An inhibitor layer of phenol (bound by phenol → C6H5O* + ½ H2) on clean (110) surface of tungsten (A = 1.48 nm² per cell) was studied in optB88-vdW//r2SCAN+rVV10 (remark: r2SCAN+rVV10 missed its lab check on layers' densities and losses; its electronic state is in doubt), where its incremental reaction energy per molecule from 2.7 to 3.4 molecules per nm² equals -1.27 eV.
An inhibitor layer of trimethoxy(propyl)silane (bound by Si(nPr)(OMe)3 → SiC6H15O3* + ½ H2) on bare Cu(111) (1.48 nm² cell) was studied in r2SCAN+rVV10 (remark: this method missed its lab check on layers' densities and losses; the full layer is bonded otherwise than a lone molecule; the full layer is unfavourable at 200 °C and 100 Pa; this layer may not form), where its incremental reaction energy per molecule from 1.3 to 2 molecules per nm² equals -0.10 eV and its incremental reaction energy per molecule from 2 to 2.7 molecules per nm² equals 1.40 eV.